Simulation summary

When a vacancy of Hf in HfO2 in Pca21 (net spin 1 μB at charge -1 and 0 μB at charge -2) is calculated with HISS (remark: from an extrapolated curve; such barriers missed their lab check, and real ones can be far lower), the classical capture barrier from the configuration-coordinate curves (hole capture at charge -2) is 0.11 eV.